DFT results

According to DFT-PBE, Pb2SnTiO6 (space group P4mm) has a Debye temperature derived from elastic moduli of 268.2 K.
According to DFT (r2SCAN), Ti2N2O (space group I4/mmm) has a Debye temperature derived from elastic moduli of 522.8 K.
According to DFT (LDA), Ge3Si (space group P-4m2) has a Debye temperature derived from elastic moduli of 414.9 K.
According to DFT-PBE, ZrHfN2 (space group P4/mmm) has a Debye temperature derived from elastic moduli of 557.1 K.
According to DFT-PBEsol, RhRuZn2 (space group Fm-3m) has a Debye temperature derived from elastic moduli of 369.3 K.
According to DFT-PBEsol, In3NPAs (space group P3m1) has a Debye temperature derived from elastic moduli of 255.4 K.
At the DFT-PBEsol level, SnPbSc2O6 (space group R3) shows a Debye temperature derived from elastic moduli of 427.6 K.
At the WC level, cuprous sulfide (Cu2S) (space group Cmcm) (remark: doubtful: it relaxed to a cell whose proportions differ from the given one's by over 8%) shows a Debye temperature derived from elastic moduli of 270.1 K. Experimentally, Cu2S (α, Aem2) has a Debye temperature of 300 K.
At the vdW-DF-cx level, CdPbO2 (space group Pmma) (remark: doubtful: it relaxed to a cell whose proportions differ from the given one's by over 8%) shows a Debye temperature derived from elastic moduli of 226.8 K.
According to DFT-PBE, Sc2AlN3 (space group R3) has a Debye temperature derived from elastic moduli of 593.8 K.
According to DFT-PBEsol, InZnScO4 (space group R3m) has a Debye temperature derived from elastic moduli of 449.5 K.
At the GFN1-xTB (tight binding) level, InGa4P3As2 (space group Cm) shows a Debye temperature derived from elastic moduli of 319.3 K.
According to DFT-PBEsol, WTaC (space group P3m1) has a Debye temperature derived from elastic moduli of 460.3 K.
According to DFT-PBE, CdPb2S3 (space group P-3m1) has a Debye temperature derived from elastic moduli of 205.3 K.
According to DFT-PBEsol, Pb2SSe (space group C2/m) has a Debye temperature derived from elastic moduli of 217.1 K.
According to MACE-MPA-0 (machine-learned potential), VHfO4 (space group Pmn21) has a Debye temperature derived from elastic moduli of 364.0 K.